Relaxed structures from a DFT study of N on Ge's site next to Sb on Ge's site in Ge (Fd-3m); at the measured lattice

They can include metastable forms, forms that only their symmetry keeps from distorting, and reference structures, such as a clean host or a free molecule. Many lattices were held, and may come from another functional. Learned potentials proposed many of the starting structures, and made any amorphous part.

A supercell with the defect (214 Ge, 1 N and 1 Sb atoms), relaxed in r2SCAN:
216
Lattice="-16.9712 0.0001 0 -0.0001 16.9732 0 0 0 -16.9735" pbc="T T T"
Ge -16.356 0.352 -16.357
Ge -1.771 14.946 -16.361
Ge -10.608 0.697 -16.264
Ge -4.93 0.719 -16.283
Ge -13.517 3.453 -16.277
Ge -7.772 3.528 -16.272
Ge -2.135 3.517 -16.284
Ge -16.27 6.35 -16.271
Ge -10.621 6.338 -16.271
Ge -4.944 6.357 -16.272
Ge -13.426 9.174 -16.259
Ge -7.751 9.208 -16.272
Ge -2.114 9.192 -16.263
Ge -10.587 12.011 -16.259
Ge -4.866 12.104 -16.281
Ge -7.764 14.856 -16.271
Ge -16.233 11.984 -16.23
Ge -13.398 14.815 -16.229
Ge -0.724 1.985 -14.968
Ge -3.397 16.285 -14.966
Ge -12.035 2.107 -14.86
Ge -6.352 2.113 -14.857
Ge -14.86 4.927 -14.862
Ge -9.19 4.94 -14.859
Ge -3.528 4.939 -14.857
Ge -6.352 7.778 -14.859
Ge -0.703 7.77 -14.853
Ge -3.522 10.623 -14.86
Ge -6.337 13.449 -14.864
Ge -9.183 16.262 -14.854
Ge -12.015 7.76 -14.849
Ge -14.825 10.572 -14.828
Ge -9.171 10.603 -14.849
Ge -11.983 13.413 -14.827
Ge -0.656 13.409 -14.824
Ge -14.821 16.21 -14.823
Ge -16.28 3.451 -13.52
Ge -10.618 3.527 -13.451
Ge -4.866 14.866 -13.518
Ge -13.433 0.692 -13.431
Ge -7.769 0.703 -13.443
Ge -2.116 0.703 -13.426
Ge -4.948 3.531 -13.441
Ge -13.44 6.343 -13.441
Ge -7.78 6.364 -13.448
Ge -2.119 6.352 -13.442
Ge -16.259 9.173 -13.426
Ge -10.599 9.184 -13.437
Ge -4.942 9.202 -13.45
Ge -13.422 12.008 -13.422
Ge -7.757 12.027 -13.442
Ge -2.108 12.017 -13.431
Ge -16.233 14.815 -13.399
Ge -10.587 14.845 -13.425
Ge -0.702 4.903 -12.068
Ge -6.316 16.262 -12.068
Ge -14.858 2.109 -12.038
Ge -9.198 2.114 -12.036
Ge -3.534 2.121 -12.024
Ge -12.022 4.938 -12.025
Ge -6.365 4.952 -12.035
Ge -14.846 7.76 -12.018
Ge -9.187 7.775 -12.023
Ge -3.527 7.785 -12.035
Ge -12.01 10.598 -12.012
Ge -6.35 10.611 -12.025
Ge -0.691 10.606 -12.021
Ge -14.826 13.413 -11.987
Ge -9.171 13.435 -12.018
Ge -3.522 13.445 -12.037
Ge -12.017 16.251 -12.021
Ge -0.694 16.254 -12.024
Ge -16.263 0.697 -10.606
Ge -10.616 0.704 -10.614
Ge -4.947 0.704 -10.615
Ge -13.451 3.528 -10.618
Ge -7.789 3.537 -10.623
Ge -2.12 3.531 -10.614
Ge -16.272 6.338 -10.623
Ge -10.612 6.361 -10.612
Ge -4.953 6.374 -10.623
Ge -13.437 9.184 -10.598
Ge -7.777 9.198 -10.612
Ge -2.118 9.2 -10.615
Ge -16.259 12.011 -10.588
Ge -10.599 12.023 -10.599
Ge -4.942 12.035 -10.616
Ge -13.426 14.845 -10.588
Ge -2.114 14.848 -10.607
Ge -7.751 14.857 -10.622
Ge -12.035 2.115 -9.2
Ge -6.374 2.122 -9.213
Ge -0.706 2.118 -9.197
Ge -14.857 4.94 -9.194
Ge -9.198 4.95 -9.2
Ge -3.536 4.961 -9.213
Ge -12.021 7.774 -9.189
Ge -6.363 7.786 -9.201
Ge -0.703 7.791 -9.205
Ge -14.846 10.603 -9.174
Ge -9.187 10.609 -9.189
Ge -3.527 10.62 -9.199
Ge -12.015 13.435 -9.174
Ge -6.352 13.444 -9.193
Ge -0.703 13.439 -9.185
Ge -14.85 16.262 -9.185
Ge -9.201 16.262 -9.207
Ge -3.531 16.266 -9.198
Ge -13.442 0.703 -7.767
Ge -7.8 0.712 -7.798
Ge -2.124 0.707 -7.78
Ge -16.271 3.528 -7.772
Ge -10.625 3.538 -7.788
Ge -4.966 3.55 -7.806
Ge -13.45 6.364 -7.779
Ge -7.788 6.373 -7.788
Ge -2.126 6.384 -7.798
Ge -16.272 9.208 -7.752
Ge -10.612 9.197 -7.776
Ge -4.953 9.208 -7.789
Ge -13.44 12.026 -7.757
Ge -7.78 12.033 -7.779
Ge -2.119 12.028 -7.767
Ge -16.27 14.856 -7.764
Ge -10.621 14.856 -7.752
Ge -4.944 14.857 -7.772
Ge -14.854 2.113 -6.353
Ge -9.213 2.123 -6.376
Ge -3.554 2.14 -6.4
Ge -12.034 4.952 -6.367
Ge -6.374 4.961 -6.376
Ge -0.713 4.976 -6.391
Ge -14.857 7.779 -6.355
Ge -9.198 7.785 -6.364
Ge -3.536 7.798 -6.376
Ge -12.022 10.611 -6.353
Ge -6.365 10.62 -6.367
Ge -9.19 13.444 -6.354
Ge -3.528 13.442 -6.354
Ge -6.389 16.274 -6.391
Ge -0.713 16.274 -6.352
Ge -0.702 10.653 -6.318
Ge -14.86 13.447 -6.341
Ge -12.062 16.26 -6.32
Ge -5.008 0.753 -5.003
Ge -7.812 3.553 -4.967
Ge -2.166 3.589 -5.004
Ge -10.625 6.374 -4.952
Ge -4.966 6.392 -4.964
Ge -7.789 9.209 -4.952
Ge -16.281 0.718 -4.929
Ge -10.615 0.704 -4.945
Ge -13.441 3.531 -4.946
Ge -16.271 6.357 -4.942
Ge -13.451 9.203 -4.943
Ge -2.12 9.199 -4.946
Ge -10.618 12.036 -4.942
Ge -4.948 12.026 -4.946
Ge -16.28 12.105 -4.865
Ge -13.517 14.863 -4.867
Ge -7.772 14.857 -4.943
Ge -2.135 14.869 -4.932
Ge -6.404 2.143 -3.557
Ge -0.738 2.206 -3.621
Ge -3.554 4.986 -3.555
Ge -3.623 16.298 -3.625
Ge -12.022 2.12 -3.535
Ge -14.854 4.939 -3.527
Ge -9.213 4.962 -3.538
Ge -12.035 7.786 -3.529
Ge -6.374 7.799 -3.537
Ge -0.706 7.782 -3.533
Ge -14.858 10.624 -3.523
Ge -9.198 10.621 -3.528
Ge -3.534 10.61 -3.536
Ge -12.035 13.445 -3.522
Ge -6.352 13.442 -3.528
Ge -9.195 16.265 -3.533
Ge -0.724 13.554 -3.399
Ge -14.961 16.278 -3.402
Ge -5.008 3.588 -2.168
Ge -13.429 0.702 -2.116
Ge -7.781 0.707 -2.122
Ge -16.281 3.515 -2.133
Ge -10.615 3.531 -2.118
Ge -13.442 6.353 -2.117
Ge -7.8 6.384 -2.126
Ge -2.124 6.365 -2.122
Ge -16.263 9.191 -2.112
Ge -10.616 9.2 -2.118
Ge -4.947 9.2 -2.119
Ge -13.433 12.016 -2.106
Ge -7.769 12.029 -2.118
Ge -2.117 12.011 -2.117
Ge -10.608 14.849 -2.112
Ge -4.931 14.868 -2.134
Sb -2.013 0.59 -2.004
Ge -16.356 14.942 -1.766
Ge -14.962 1.987 -0.72
Ge -9.195 2.118 -0.707
Ge -3.623 2.21 -0.739
Ge -12.063 4.905 -0.701
Ge -0.713 4.937 -0.715
Ge -6.389 4.977 -0.715
Ge -14.85 7.77 -0.703
Ge -9.201 7.792 -0.703
Ge -3.531 7.783 -0.707
Ge -12.017 10.606 -0.692
Ge -0.694 10.61 -0.695
Ge -6.316 10.654 -0.703
Ge -14.821 13.408 -0.651
Ge -9.183 13.439 -0.704
Ge -3.397 13.551 -0.727
Ge -12.024 16.254 -0.695
Ge -6.35 16.273 -0.714
N -0.196 15.76 -0.201
